{"formula": "(101) surface of α-cristobalite SiO2 with 4.9 Q³ silanols/nm²", "case": "band of the O-H stretch of weakly hydrogen-bonded OH bonded to Si (one mode per cell) at the reacting site before the step O-HfCl3* + H2 → O-HfHCl2* + HCl (earlier: HfCl4 binds at O-H and loses Cl as HCl), 1.6 nm² supercell", "xc": "DFT (PBEsol)", "remark": "not checked against measurements", "IR intensity per cell from the dynamic dipole normal to the surface [km/mol]": 140}
{"formula": "dimerized Si(100) slab (2×1 reconstruction, one terminal H per dimer atom)", "case": "band of the C-H stretch of CH bonded to two C and Ru (4 modes per cell) at the reacting site after the step Si-H* + Ru(EtCp)(dmpd) → Si-Ru(EtCp)* + Hdmpd (dmpd = 2,4-dimethylpentadienyl), 1.2 nm² supercell", "xc": "DFT (PBEsol)", "remark": "not checked against measurements; the product may have lower forms; rough, from few k-points", "infrared band strength per cell, summed over the two in-plane axes [km/mol]": 4.9}